Simulation summary

formula & space group & case & functional & volume per atom [Å³/atom] \\
\hline
Al1 Fe1 Se4 Sr1 & P4/nbm, No. 125 & - & DFT (r2SCAN) & 27.1 \\
Mg3 O6 W1 & R3, No. 146 & - & DFT (PBEsol) & 10.5 \\
Al3 B2 P5 & R3m, No. 160 & - & DFT (PBEsol) & 16.8 \\
Be3 Hg2 Se3 Te2 & Cm, No. 8 & [010] axis strained uniaxially by +1% & DFT (r2SCAN) & 23.8 \\